ordered W$_{0.25}$Mo$_{0.75}$ (space group Cmmm) (-3% uniaxial strain along [010]) was studied in EAM (force field) (remark: without LO-TO splitting), where its highest-frequency Γ mode without LO–TO splitting equals 274 cm-1.

HfN$_2$W (space group P$\bar{6}$m2) was studied in SevenNet-0 (machine-learned potential) (remark: without LO-TO splitting), where its highest-frequency Γ mode without LO–TO splitting equals 725 cm-1.